* Co₄Mn₂TiSb [P4/mmm], 1/1 SL: r²SCAN (remark: doubtful) density of states within about 0.4 eV of the Fermi level 0.223 states/eV per atom, spin polarisation near the Fermi level 88.55 %, largest spin moment on one atom 3.656 μB